Calculated properties

Hg3SnF6 [R-3] | r2SCAN | mean atomic volume 17.9 Å^3/atom